Simulation summary

YGa6 in P4/nbm / r2SCAN / elongation of the equilibrium shape 1.26 / flatness of the equilibrium shape 1 / mean surface energy of the equilibrium shape 0.83 J/m² / formation energy of a 5 nm particle -0.221 eV per atom / sphericity of the equilibrium shape 0.94
Ni2CrTe3 in P21/m / r²SCAN+rVV10 / elongation of the equilibrium shape 1.06 / flatness of the equilibrium shape 3.22 / share of the equilibrium shape on its main form of face 58 % / mean surface energy of the equilibrium shape 0.43 J/m² / formation energy of a 5 nm particle -0.143 eV per atom / sphericity of the equilibrium shape 0.73
Ti15SiO32 in P1 / r2SCAN / elongation of the equilibrium shape 1.15 / share of the equilibrium shape on its main form of face 19 % / sphericity of the equilibrium shape 0.909
chalcopyrite CuAlS2 in I-42d / r2SCAN / elongation of the equilibrium shape 1.29 / flatness of the equilibrium shape 1 / share of the equilibrium shape on its main form of face 54 % / mean surface energy of the equilibrium shape 0.65 J/m² / formation energy of a 5 nm particle -0.873 eV per atom / sphericity of the equilibrium shape 0.92
GdRhIn2 in Cmcm / r2SCAN / elongation of the equilibrium shape 1.01 / flatness of the equilibrium shape 1.12 / share of the equilibrium shape on its main form of face 38 % / mean surface energy of the equilibrium shape 1.08 J/m² / formation energy of a 5 nm particle -0.521 eV per atom / sphericity of the equilibrium shape 0.95
silver hexathiohypodiphosphate (Ag2PS3) in P21/c / r²SCAN+rVV10 (remark: with most of the surface rearranged) / elongation of the equilibrium shape 1.083 / flatness of the equilibrium shape 1.01 / share of the equilibrium shape on its main form of face 28 % / mean surface energy of the equilibrium shape 0.42 J/m² / formation energy of a 5 nm particle -0.187 eV per atom / sphericity of the equilibrium shape 0.92
AgGaI4 in I-4 / r²SCAN+rVV10 / elongation of the equilibrium shape 1.114 / flatness of the equilibrium shape 1 / mean surface energy of the equilibrium shape 0.19 J/m² / formation energy of a 5 nm particle -0.420 eV per atom / sphericity of the equilibrium shape 0.94
Zr4PbC3 in R-3m / r2SCAN / elongation of the equilibrium shape 1 / flatness of the equilibrium shape 1.155 / mean surface energy of the equilibrium shape 1.47 J/m² / formation energy of a 5 nm particle -0.694 eV per atom / sphericity of the equilibrium shape 0.85
Zr2Ir in Fd-3m / r2SCAN / elongation of the equilibrium shape 1 / flatness of the equilibrium shape 1 / mean surface energy of the equilibrium shape 1.84 J/m² / formation energy of a 5 nm particle -0.409 eV per atom / sphericity of the equilibrium shape 0.98
HfTaGaC in P-3m1 / r2SCAN / elongation of the equilibrium shape 1.25 / flatness of the equilibrium shape 1 / share of the equilibrium shape on its main form of face 43 % / mean surface energy of the equilibrium shape 2.21 J/m² / formation energy of a 5 nm particle -0.436 eV per atom / sphericity of the equilibrium shape 0.93
La2CuTe4 in P21 / r²SCAN+rVV10 (remark: with most of the surface rearranged) / elongation of the equilibrium shape 1.05 / flatness of the equilibrium shape 1.27 / share of the equilibrium shape on its main form of face 20 % / mean surface energy of the equilibrium shape 0.61 J/m² / formation energy of a 5 nm particle -1.221 eV per atom / sphericity of the equilibrium shape 0.94
Zr5TaN6 in C2/m / r2SCAN / elongation of the equilibrium shape 1 / flatness of the equilibrium shape 1.001 / mean surface energy of the equilibrium shape 1.50 J/m² / formation energy of a 5 nm particle -1.618 eV per atom / sphericity of the equilibrium shape 0.81
NiAs-type aluminum arsenide / r²SCAN+rVV10 (remark: with most of the surface rearranged) / elongation of the equilibrium shape 1.19 / flatness of the equilibrium shape 1 / share of the equilibrium shape on its main form of face 80 % / mean surface energy of the equilibrium shape 0.71 J/m² / formation energy of a 5 nm particle -0.218 eV per atom / sphericity of the equilibrium shape 0.93
CuAu-ordered GaAs0.5P0.5 / r²SCAN+rVV10 / elongation of the equilibrium shape 1.01 / flatness of the equilibrium shape 1 / share of the equilibrium shape on its main form of face 65 % / mean surface energy of the equilibrium shape 0.95 J/m² / formation energy of a 5 nm particle -0.304 eV per atom / sphericity of the equilibrium shape 0.92
TiV5C3 in C2/m / r2SCAN / elongation of the equilibrium shape 1.02 / flatness of the equilibrium shape 1.06 / mean surface energy of the equilibrium shape 2.95 J/m² / formation energy of a 5 nm particle -0.286 eV per atom / sphericity of the equilibrium shape 0.96
barium nickel tantalate (Ba3NiTa2O9) in P-3m1 / r2SCAN / elongation of the equilibrium shape 1 / flatness of the equilibrium shape 1.18 / share of the equilibrium shape on its main form of face 44 % / mean surface energy of the equilibrium shape 1.12 J/m² / formation energy of a 5 nm particle -2.934 eV per atom / sphericity of the equilibrium shape 0.95
CeNiSb2 in P4/nmm / r²SCAN+rVV10 / elongation of the equilibrium shape 1 / flatness of the equilibrium shape 1.06 / share of the equilibrium shape on its main form of face 40 % / mean surface energy of the equilibrium shape 1.04 J/m² / formation energy of a 5 nm particle -0.615 eV per atom / sphericity of the equilibrium shape 0.95
Sc4SbS3 in P63/mmc / r²SCAN+rVV10 / elongation of the equilibrium shape 1.12 / flatness of the equilibrium shape 1 / mean surface energy of the equilibrium shape 1.10 J/m² / formation energy of a 5 nm particle -1.708 eV per atom / sphericity of the equilibrium shape 0.95
Mn2CrSbO6 in R3 / r²SCAN+U / elongation of the equilibrium shape 1
Cs4ZrTe4 in P42/nmc / r²SCAN+rVV10 / elongation of the equilibrium shape 2 / flatness of the equilibrium shape 1 / share of the equilibrium shape on its main form of face 72 % / mean surface energy of the equilibrium shape 0.18 J/m² / formation energy of a 5 nm particle -1.200 eV per atom
KCu2Se2 in I4/mmm / r²SCAN+rVV10 / elongation of the equilibrium shape 1 / flatness of the equilibrium shape 1.305 / mean surface energy of the equilibrium shape 0.43 J/m² / formation energy of a 5 nm particle -0.566 eV per atom / sphericity of the equilibrium shape 0.88
K2Mn2C12O12·2H2O in P21/c / r2SCAN / elongation of the equilibrium shape 1.43 / flatness of the equilibrium shape 1.258 / share of the equilibrium shape on its main form of face 35 % / mean surface energy of the equilibrium shape 0.37 J/m² / formation energy of a 5 nm particle -1.080 eV per atom / sphericity of the equilibrium shape 0.86
Zr6CoAl2 in P-62m / r2SCAN / elongation of the equilibrium shape 1.02 / flatness of the equilibrium shape 1 / share of the equilibrium shape on its main form of face 34 % / mean surface energy of the equilibrium shape 1.78 J/m² / formation energy of a 5 nm particle -0.054 eV per atom / sphericity of the equilibrium shape 0.97
Sc3TiN4 in Cmmm / r²SCAN+rVV10 / elongation of the equilibrium shape 1.04 / flatness of the equilibrium shape 1 / mean surface energy of the equilibrium shape 1.619 J/m² / formation energy of a 5 nm particle -2.045 eV per atom / sphericity of the equilibrium shape 0.81